Hf4AlC2S in P-6m2; PBEsol + SOC; a-axis plasma energy 3.5 eV; plasma energy along the c axis 2.4 eV
copper germanide (Cu₄Ge) in I4/m; DFT (r2SCAN); Drude plasma frequency 7.2 eV; RMS Fermi speed 0.96 ×10⁶ m/s; D(EF) including both spins 0.26 per eV per atom; electron–phonon coupling constant λ 0.29; electron-phonon coupling parameter for transport 0.31; phonon energy at which the cumulative transport electron-phonon coupling reaches half its total 15 meV
CuIn₂ intermetallic in Fm-3m; DFT (r2SCAN); Drude plasma frequency 8.5 eV; RMS Fermi speed 1.35 ×10⁶ m/s; electron–phonon coupling-weighted log-average phonon energy ħω_log 12 meV; Allen–Dynes root-mean-square phonon frequency ω2 14 meV; product λ⟨ω²⟩ of electron-phonon coupling strength and mean-square phonon energy 61 meV²; median phonon energy weighted by α²F(ω)/ω 12 meV
Li₃Pb intermetallic in Fm-3m; DFT (r2SCAN); Drude plasma frequency 5.9 eV; RMS Fermi speed 0.88 ×10⁶ m/s; D(EF) including both spins 0.31 per eV per atom; electron–phonon coupling constant λ 0.49; electron-phonon coupling parameter for transport 0.48; phonon energy at which the cumulative transport electron-phonon coupling reaches half its total 7.8 meV
Sc4PdPt2Zn in R-3m; PBEsol + SOC; a-axis plasma energy 4.1 eV; plasma energy along the c axis 3.7 eV
HfRh₄Zn₂Al intermetallic in P4/mmm; PBEsol + SOC; Drude plasma frequency 3.9 eV; RMS Fermi speed 0.57 ×10⁶ m/s; D(EF) including both spins 0.24 per eV per atom; electron–phonon coupling constant λ 0.11; electron-phonon coupling parameter for transport 0.12; phonon energy at which the cumulative transport electron-phonon coupling reaches half its total 17 meV
Sc₈As₄PS₃ in R-3m; DFT (r2SCAN); Drude plasma frequency 4.4 eV; RMS Fermi speed 0.69 ×10⁶ m/s; electron–phonon coupling-weighted log-average phonon energy ħω_log 25 meV; Allen–Dynes root-mean-square phonon frequency ω2 27 meV; product λ⟨ω²⟩ of electron-phonon coupling strength and mean-square phonon energy 180 meV²; median phonon energy weighted by α²F(ω)/ω 28 meV
WPt intermetallic in Pmma; DFT (r2SCAN); a-axis plasma energy 5.3 eV; Drude plasma frequency along b 6.6 eV; plasma energy along the c axis 3.1 eV
HfRh₄Zn₂In intermetallic in P4/mmm; DFT (r2SCAN); Drude plasma frequency 3.7 eV; RMS Fermi speed 0.65 ×10⁶ m/s; electron–phonon coupling-weighted log-average phonon energy ħω_log 15 meV; Allen–Dynes root-mean-square phonon frequency ω2 18 meV; product λ⟨ω²⟩ of electron-phonon coupling strength and mean-square phonon energy 26 meV²; median phonon energy weighted by α²F(ω)/ω 17 meV
Ni₁₆Zr₆Si₇ G-phase; DFT (r2SCAN); Drude plasma frequency 1.9 eV; RMS Fermi speed 0.18 ×10⁶ m/s; D(EF) including both spins 0.52 per eV per atom; electron–phonon coupling constant λ 0.24; electron-phonon coupling parameter for transport 0.25; phonon energy at which the cumulative transport electron-phonon coupling reaches half its total 24 meV
ordered RhIn₀.₂Al₀.₈ in P4/mmm; DFT (r2SCAN); Drude plasma frequency 4.6 eV; RMS Fermi speed 0.65 ×10⁶ m/s; electron–phonon coupling-weighted log-average phonon energy ħω_log 18 meV; Allen–Dynes root-mean-square phonon frequency ω2 23 meV; product λ⟨ω²⟩ of electron-phonon coupling strength and mean-square phonon energy 90 meV²; median phonon energy weighted by α²F(ω)/ω 18 meV
SrMgPd intermetallic in Pnma; DFT (r2SCAN); Drude plasma frequency 4.0 eV; RMS Fermi speed 0.62 ×10⁶ m/s; D(EF) including both spins 0.40 per eV per atom; electron–phonon coupling constant λ 0.19; electron-phonon coupling parameter for transport 0.19; phonon energy at which the cumulative transport electron-phonon coupling reaches half its total 11 meV
Ba₂Zn intermetallic in I4/mmm; DFT (r2SCAN); a-axis plasma energy 3.8 eV; plasma energy along the c axis 3.1 eV
RhTe in P63/mmc; DFT (r2SCAN); Drude plasma frequency 5.7 eV; RMS Fermi speed 0.65 ×10⁶ m/s; D(EF) including both spins 0.58 per eV per atom; electron–phonon coupling constant λ 0.64; electron-phonon coupling parameter for transport 0.72; phonon energy at which the cumulative transport electron-phonon coupling reaches half its total 12 meV